Simulation summary

Within G0W0@HSE06 with spin-orbit coupling, Ga2PbTe (space group I-42d) is found to have an E_inv (G0W0, negative for inverted bands) of -0.80 eV and an energy margin of the class assignment at the G0W0 level of 0.09 eV.
Within G0W0@HSE06 with spin-orbit coupling, Sc4GeTe4 (space group C2/m) is found to have an E_inv (G0W0, negative for inverted bands) of 0.66 eV and an energy margin of the class assignment at the G0W0 level of 0.66 eV.
alpha-Bi2Se3 was studied in G0W0@HSE06 with spin-orbit coupling, where its E_inv (G0W0, negative for inverted bands) equals 0.31 eV and its energy margin of the class assignment at the G0W0 level equals 0.31 eV.
Within G0W0@HSE06 with spin-orbit coupling, CaTa2N3 (space group P63/mcm) is found to have an E_inv (G0W0, negative for inverted bands) of -0.59 eV and an energy margin of the class assignment at the G0W0 level of 0.42 eV.
CdTa2N3 (space group P63/mcm) was studied in G0W0@HSE06 with spin-orbit coupling, where its E_inv (G0W0, negative for inverted bands) equals -0.45 eV and its energy margin of the class assignment at the G0W0 level equals 0.38 eV.
Within G0W0@HSE06 with spin-orbit coupling, rock-salt YAs is found to have an E_inv (G0W0, negative for inverted bands) of 0.89 eV and an energy margin of the class assignment at the G0W0 level of 0.89 eV.
rock-salt LaAs (space group Fm-3m) was studied in G0W0@HSE06 with spin-orbit coupling, where its E_inv (G0W0, negative for inverted bands) equals 0.34 eV and its energy margin of the class assignment at the G0W0 level equals 0.34 eV.
Within G0W0@HSE06 with spin-orbit coupling, In2PbSe (space group I-42d) is found to have an E_inv (G0W0, negative for inverted bands) of -1.17 eV and an energy margin of the class assignment at the G0W0 level of 0.14 eV.